When a randomly mixed alloy of HgTeS (S fraction 0.743) (space group No. 216) is calculated with r2SCAN+rVV10, the volume per atom is 27.6 Å^3/atom.
When Y4C2Te (space group R-3m) is calculated with r2SCAN+rVV10, the volume per atom is 22.9 Å^3/atom.
We ran r2SCAN+rVV10 on a randomly mixed alloy of Sn₀.₄₈₅Ti₀.₅₁₅Se₂ (space group No. 164) and found that its volume per atom is 24.5 Å^3/atom.
When Ag₂TcCl₆ (silver technetium chloride) (space group No. 148) is calculated with r2SCAN+rVV10, the volume per atom is 22.4 Å^3/atom.